compound, system, functional, remark, "log10(net TOF / s⁻¹) at 150 °C, without competing reactions", "log10(net TOF / s⁻¹) at 250 °C, without competing reactions", "log10(net TOF / s⁻¹) at 350 °C, without competing reactions", "log10(net TOF / s⁻¹) at 450 °C, without competing reactions"
"methylated amorphous SiO2 (a model of SiOCH), with 2.8 Si-CH3 and 1.4 OH per nm²", "reaction C3H9Si* + H2 → C3H10Si + H* at a full inhibitor layer of (dimethylamino)trimethylsilane (bound by SiMe3(NMe2) + H* → SiC3H9* + C2H7N; 0.7 per nm²), 1.45 nm² cell, gas at 10 Pa", transition-state theory on HSE06-D3(BJ)//r2SCAN+rVV10, r2SCAN+rVV10 missed its lab check on layers' densities and losses; one patch of a glass that a learned potential made; the slab may have a lower form, -28.5, -22.5, -18.5, -15.6